Calculated properties

- C7H8BrCuNO (No. 2): r2SCAN+rVV10 shifted to the HSE06 gap refractive index at long wavelengths 1.80, electronic permittivity 3.25, refractive index at 589 nm 1.86, birefringence at long wavelengths 0.255, birefringence at 589 nm 0.306, Abbe number 18
- Ag2ZrF7 (C2/c): r2SCAN shifted to the HSE06 gap refractive index at long wavelengths 2.68, electronic permittivity 7.18, refractive index at 589 nm 1.46, birefringence at long wavelengths 2.097, birefringence at 589 nm 0.862, onset of direct absorption at 1 per μm 0.91 eV
- K4Au3I (No. 166): r2SCAN shifted to the HSE06 gap refractive index at long wavelengths 2.36, electronic permittivity 5.59, refractive index at 589 nm 2.72, birefringence at long wavelengths 0.015, birefringence at 589 nm 0.041, onset of direct absorption at 1 per μm 2.44 eV
- A-site-ordered spinel CuInCr4Se8: r2SCAN shifted to the HSE06 gap refractive index at long wavelengths 3.23, electronic permittivity 10.4, refractive index at 589 nm 4.03, onset of direct absorption at 1 per μm 0.79 eV, calculated onset above band gap 0.24 eV, onset of direct absorption at 10 per μm 1.83 eV
- BaHgMnBr4 (P21/m): r2SCAN+U+rVV10 shifted to the HSE06 gap refractive index at long wavelengths 1.96, electronic permittivity 3.83, refractive index at 589 nm 2.03, birefringence at long wavelengths 0.106, birefringence at 589 nm 0.140, Abbe number 18
- C8H7KO2Se (No. 14): r2SCAN+rVV10 shifted to the HSE06 gap refractive index at long wavelengths 1.81, electronic permittivity 3.29, refractive index at 589 nm 1.87, birefringence at long wavelengths 0.108, birefringence at 589 nm 0.118, Abbe number 19
- Ba3U2SnS9 (P-3m1): r2SCAN+rVV10 shifted to the HSE06 gap refractive index at long wavelengths 3.45, electronic permittivity 11.9, refractive index at 589 nm 1.94, birefringence at long wavelengths 0.383, birefringence at 589 nm 0.193, onset of direct absorption at 1 per μm 1.24 eV
- MgSn2O5 (Cmcm): r2SCAN shifted to the HSE06 gap refractive index at long wavelengths 1.82, electronic permittivity 3.32, refractive index at 589 nm 1.85, birefringence at long wavelengths 0.038, birefringence at 589 nm 0.039, Abbe number 34
- C7H15ClN2O (P21): r2SCAN+rVV10 shifted to the HSE06 gap refractive index at long wavelengths 1.58, electronic permittivity 2.50, refractive index at 589 nm 1.59, birefringence at long wavelengths 0.060, birefringence at 589 nm 0.064, Abbe number 60
- rubidium hydrogen selenate (No. 19): r2SCAN shifted to the HSE06 gap refractive index at long wavelengths 1.59, electronic permittivity 2.52, refractive index at 589 nm 1.60, birefringence at long wavelengths 0.020, birefringence at 589 nm 0.021, Abbe number 58
- diyttrium dioxide sulfide (No. 71): r2SCAN shifted to the HSE06 gap refractive index at long wavelengths 2.02, electronic permittivity 4.08, refractive index at 589 nm 2.08, birefringence at long wavelengths 0.187, birefringence at 589 nm 0.217, Abbe number 26; vs expt.: Y2O2S (P-3m1): refractive index 2.15
- Mo2O4(P2O7) (No. 62): r2SCAN shifted to the HSE06 gap refractive index at long wavelengths 1.87, electronic permittivity 3.48, refractive index at 589 nm 1.91, birefringence at long wavelengths 0.159, birefringence at 589 nm 0.166, Abbe number 25
- Tl3Sc3US8 (R-3m): r2SCAN+rVV10 shifted to the HSE06 gap refractive index at long wavelengths 2.53, electronic permittivity 6.40, refractive index at 589 nm 2.84, birefringence at long wavelengths 0.028, birefringence at 589 nm 0.320, onset of direct absorption at 1 per μm 2.11 eV
- AM-1 (Na2TiSi4O11·2H2O): r2SCAN shifted to the HSE06 gap refractive index at long wavelengths 1.55, electronic permittivity 2.40, refractive index at 589 nm 1.56, birefringence at long wavelengths 0.025, birefringence at 589 nm 0.027, Abbe number 56
- Ba2AgO2Cl (No. 166): r2SCAN+rVV10 shifted to the HSE06 gap refractive index at long wavelengths 1.87, electronic permittivity 3.51, refractive index at 589 nm 1.93, birefringence at long wavelengths 0.036, birefringence at 589 nm 0.047, Abbe number 22
- Ca2PuBr6 (R-3): r2SCAN+rVV10 shifted to the HSE06 gap refractive index at long wavelengths 1.86, electronic permittivity 3.47, refractive index at 589 nm 1.66, birefringence at long wavelengths 0.145, birefringence at 589 nm 0.439, onset of direct absorption at 1 per μm 1.75 eV
- RaAuF6 (No. 2): r2SCAN shifted to the HSE06 gap refractive index at long wavelengths 1.79, electronic permittivity 3.19, refractive index at 589 nm 1.87, birefringence at long wavelengths 0.143, birefringence at 589 nm 0.257, onset of direct absorption at 1 per μm 2.66 eV
- EuBr2·H2O (No. 62): r2SCAN shifted to the HSE06 gap refractive index at long wavelengths 1.79, electronic permittivity 3.22, refractive index at 589 nm 1.83, birefringence at long wavelengths 0.026, birefringence at 589 nm 0.032, Abbe number 32
- V(PO4)Cl (No. 15): r2SCAN+U shifted to the HSE06 gap refractive index at long wavelengths 2.06, electronic permittivity 4.24, refractive index at 589 nm 2.18, birefringence at long wavelengths 0.244, birefringence at 589 nm 0.294, onset of direct absorption at 1 per μm 2.74 eV
- C14H14N2Na2O5 (No. 7): r2SCAN+rVV10 shifted to the HSE06 gap refractive index at long wavelengths 1.79, electronic permittivity 3.19, refractive index at 589 nm 1.84, birefringence at long wavelengths 0.276, birefringence at 589 nm 0.313, Abbe number 18
- Ga2SiF6 (No. 58): r2SCAN shifted to the HSE06 gap refractive index at long wavelengths 1.60, electronic permittivity 2.55, refractive index at 589 nm 1.63, birefringence at long wavelengths 0.067, birefringence at 589 nm 0.083, Abbe number 24
- GaAtBr (No. 1): r2SCAN+rVV10 shifted to the HSE06 gap refractive index at long wavelengths 2.20, electronic permittivity 4.83, refractive index at 589 nm 2.39, birefringence at long wavelengths 0.162, birefringence at 589 nm 0.210, onset of direct absorption at 1 per μm 2.49 eV
- Na3Y2PuO6 (No. 12): r2SCAN shifted to the HSE06 gap refractive index at long wavelengths 1.86, electronic permittivity 3.45, refractive index at 589 nm 1.90, birefringence at long wavelengths 0.146, birefringence at 589 nm 0.170, Abbe number 25
- RbAgBeBr4 (P21/m): r2SCAN+rVV10 shifted to the HSE06 gap refractive index at long wavelengths 1.84, electronic permittivity 3.37, refractive index at 589 nm 1.87, birefringence at long wavelengths 0.037, birefringence at 589 nm 0.040, Abbe number 35
- C15H14N4O (No. 2): r2SCAN+rVV10 shifted to the HSE06 gap refractive index at long wavelengths 1.77, electronic permittivity 3.15, refractive index at 589 nm 1.82, birefringence at long wavelengths 0.234, birefringence at 589 nm 0.262, Abbe number 25
- diopside (calcium magnesium disilicate): r2SCAN shifted to the HSE06 gap refractive index at long wavelengths 1.66, electronic permittivity 2.75, refractive index at 589 nm 1.67, birefringence at long wavelengths 0.030, birefringence at 589 nm 0.031, Abbe number 75; vs expt.: refractive index 1.67 (diopside, at 589 nm, single value), size of the birefringence 0.029 (diopside, single crystal, natural gem material)
- ordered Cs1.5K0.5NpTe3 (No. 12): r2SCAN+rVV10 shifted to the HSE06 gap refractive index at long wavelengths 2.45, electronic permittivity 5.99, refractive index at 589 nm 2.92, birefringence at long wavelengths 0.170, birefringence at 589 nm 0.552, onset of direct absorption at 1 per μm 1.79 eV
- AgZrSi2O7 (C2): r2SCAN shifted to the HSE06 gap refractive index at long wavelengths 2.02, electronic permittivity 4.09, refractive index at 589 nm 2.65, birefringence at long wavelengths 0.306, birefringence at 589 nm 0.806, onset of direct absorption at 1 per μm 2.18 eV
- BaCeAgS3 (No. 63): r2SCAN+rVV10 shifted to the HSE06 gap refractive index at long wavelengths 2.23, electronic permittivity 4.97, refractive index at 589 nm 2.30, birefringence at long wavelengths 0.061, birefringence at 589 nm 0.069, Abbe number 24
- AuScO3 (No. 65): r2SCAN shifted to the HSE06 gap refractive index at long wavelengths 2.35, electronic permittivity 5.50, refractive index at 589 nm 2.55, birefringence at long wavelengths 0.360, birefringence at 589 nm 0.570, onset of direct absorption at 1 per μm 2.44 eV
- NiMnF6 (No. 148): r2SCAN+U shifted to the HSE06 gap refractive index at long wavelengths 1.74, electronic permittivity 3.03, refractive index at 589 nm 1.79, birefringence at long wavelengths 0.021, birefringence at 589 nm 0.025, Abbe number 19
- CaCr4(PO4)4 (P1): r2SCAN+U shifted to the HSE06 gap refractive index at long wavelengths 1.77, electronic permittivity 3.15, refractive index at 589 nm 1.83, birefringence at long wavelengths 0.041, birefringence at 589 nm 0.074, onset of direct absorption at 1 per μm 2.77 eV